With HSE06 ΔSCF on r2SCAN geometries, we obtain for a Ga atom (with a share of the trapped electrons; neighbours O at 1.83, 1.88 and 1.95 Å; nearest metal In at 2.63 Å; 2.48 Å from the defect) at an O vacancy (charge 0; the missing O was bonded to 1 In, 1 Ga and 1 Zn; nearest metals Zn at 2.1 Å, In at 2.3 Å, Ga at 2.5 Å, Ga at 2.6 Å and Zn at 3.2 Å) in amorphous 3:2:1 indium-gallium-zinc oxide (remark: not checked against measurements; a learned potential made the glass) a core-level Ga 2p binding-energy shift (relative to its element's mean in the defect-free film) of -0.25 eV.
With ωB97X-D3(BJ), we obtain for gaseous W(CO)4(py) (name: tetracarbonyl(pyridine)tungsten) a Hirshfeld charge on the W atom of 0.14 e, a least positive Hirshfeld charge on one carbonyl ligand of -0.15 e, a most positive Hirshfeld charge on one carbonyl ligand of -0.07 e and a Hirshfeld charge on the pyridine ligand of 0.30 e.
Calculations on the reaction AlCpI* → AlI* + (Cp)* on Al-terminated Ni2Al3(10-11) with rev-vdW-DF2 (remark: this method missed its lab check; the barrier may be far too high, as the top wasn't joined to the reactant; no saddle, as the path falls straight to the products) yield an energy of the proposed path's top above the adsorbed reactant of 0.28 eV.
Calculations on the reaction Si-O + CH3OH → Si-OCH3 + H-O of one molecule with one Si-O bond in organosilicate glass (SiCOH) with one methyl group to three Si (modelled as Si30C10O55H30) (mean over 3 typical bonds) with rev-vdW-DF2 on r2SCAN+rVV10 geometries (remark: barely checked against measurements; the glass is a bond-switching model; probably about 0.2 eV too low, to judge by coupled cluster on molecules) yield a transition-state energy (relative to the free gas and the empty glass) of 1.39 eV and an activation barrier (from the molecule's lowest state beside the bond) of 1.59 eV.